Calculated properties

Task: estimate the PET-OMAD-S (machine-learned potential) result for AlNa₂H₅ in #123.
Answer: bulk modulus 23 GPa

Q: What does r2SCAN give for Sc2Pd3Ag in P4mm (-1% biaxial strain in the (001) plane)?
A: The volume is 17.2 Å³ per atom.

Task: estimate the PET-OMat-S (machine-learned potential) result for Mg₂SbN₃ in #15.
Answer: shear modulus (Hill average) 60.90 GPa, Young's modulus (Hill average) 155.8 GPa, Poisson's ratio (Hill average) 0.279, longitudinal speed of sound in a polycrystal 6.651 km/s, transverse speed of sound in a polycrystal 3.681 km/s and elastic Debye temperature 518.2 K

Q: What does HSE06 give for SiSn in #156?
A: The volume is 27.0 Å³ per atom.